Relaxed structures from a DFT study of the reaction Si2H6* → 2 SiH3* on Ni/Si-terminated NiSi(111) precovered with 2.6 PF3 per nm²

They can include metastable forms and reference structures, such as a clean host or a free molecule. Learned potentials proposed many of the starting structures, and made any amorphous part.

A slab (F9Ni42P3Si48), relaxed in rev-vdW-DF2 with the first 51 atoms held:
102
Lattice="12.2077 0 0 -3.6401 9.4845 0 0 0 25" pbc="T T F"
Si 10.925 0.632 6
Si 5.643 3.794 6
Si 0.36 6.955 6
Ni 10.224 2.833 6.214
Ni 4.942 5.995 6.214
Ni -0.341 9.156 6.214
Si 5.426 0.475 6.349
Si 0.144 3.637 6.349
Si 7.069 6.798 6.349
Si 1.746 1.488 6.425
Si 8.671 4.65 6.425
Si 3.389 7.811 6.425
Ni 3.874 2.291 6.56
Ni -1.409 5.453 6.56
Ni 5.516 8.614 6.56
Si 8.455 1.331 6.774
Si 3.172 4.492 6.774
Si -2.11 7.654 6.774
Ni 6.365 2.25 7.511
Ni 1.083 5.412 7.511
Ni 8.008 8.573 7.511
Ni -0.119 1.743 7.78
Ni 6.806 4.905 7.78
Ni 1.523 8.066 7.78
Si 9.998 2.662 8.517
Si 4.716 5.824 8.517
Si -0.567 8.985 8.517
Ni 2.372 1.702 8.731
Ni 9.297 4.863 8.731
Ni 4.015 8.025 8.731
Si 6.102 0.357 8.942
Si 4.499 2.505 8.866
Si 0.82 3.518 8.942
Si -0.783 5.667 8.866
Si 7.745 6.68 8.942
Si 6.142 8.828 8.866
Ni 8.229 1.16 9.077
Ni 2.947 4.321 9.077
Ni -2.336 7.483 9.077
Si 0.603 0.2 9.291
Si 7.528 3.361 9.291
Si 2.246 6.522 9.291
Ni 10.721 1.119 10.028
Ni 5.438 4.28 10.028
Ni 0.156 7.441 10.028
Ni 4.236 0.612 10.296
Ni -1.046 3.773 10.296
Ni 5.879 6.934 10.296
Si 2.147 1.531 11.033
Si 9.072 4.692 11.033
Si 3.789 7.854 11.033
Ni 6.725 0.56 11.218
Ni 8.368 6.895 11.206
Ni 1.42 3.724 11.26
Si 8.869 1.382 11.415
Si 3.578 4.515 11.406
Si -0.117 5.552 11.371
Si -1.7 7.712 11.396
Si 5.17 2.379 11.477
Si 6.806 8.698 11.47
Ni -3.262 9.482 11.538
Ni 7.312 3.176 11.594
Ni 2.032 6.333 11.552
Si 6.619 5.394 11.789
Si -0.347 2.208 11.881
Si 1.308 8.553 11.878
Ni 4.511 6.315 12.529
Ni 9.775 3.176 12.638
Ni -1.991 5.815 12.701
Ni -0.839 9.448 12.663
Ni 3.256 2.652 12.834
Ni 4.925 8.938 12.844
Ni 0.487 5.688 13.535
Si 6.582 0.377 13.578
Si 1.228 3.49 13.632
Si 8.221 6.666 13.591
Ni 5.716 2.581 13.718
Ni 7.349 8.883 13.691
Si 0.858 0.206 13.85
Si 2.594 6.343 13.863
Si 9.422 1.266 13.982
Si 7.848 3.287 13.978
Si 4.219 4.432 14.037
Ni 6.42 5.082 13.984
Si 4.181 1.019 14.174
Ni -0.598 2.045 14.231
Si -1.092 7.382 14.151
Ni 1.148 8.233 14.218
Si -1.218 4.396 14.335
Si 5.831 7.269 14.261
P -1.784 6.081 16.157
P -0.546 2.01 16.34
P 1.507 8.315 16.297
F 9.158 5.242 16.679
F 2.681 9.253 16.788
F 11.856 0.61 17.034
F -2.258 7.382 16.998
F 0.615 2.788 17.069
F 1.945 7.008 17.059
F 10.452 2.519 17.213
F -0.658 5.666 17.206
F 0.398 8.803 17.304
